First-principles data

Compound  Case  Method  Remark  Result
Si0.5Ge0.5(100)-(2×1), with one H on each dimer atom  C atom (in CH3; bonded to 3 H, and to Si of the surface) of reacted CH2 (turned into CH3 (with H from the slab, on Si)), coverage 0.82 per nm²  PBEsol ΔSCF on r2SCAN+rVV10 geometries  not checked against measurements; one random arrangement of the alloy; other products may be lower  core-level C 1s binding-energy shift (relative to C bonded to 4 H in gaseous CH4) -2.06 eV
Co-on-Ru substitutional defect at a CsCl-type RuAl Σ5 (310)[001] symmetric tilt CSL boundary  number of solute atoms per unit GB area = 3.55 nm⁻²  r2SCAN  -  shortest Co-Al distance 2.34 Å; shortest Co-Ru distance 2.49 Å; shortest Co-Co distance 2.98 Å; Bader charge of the Co solute -0.28 e; expansion normal to the boundary, relative to the clean one -0.09 Å; magnetic moment of the Co solute 1.85 μB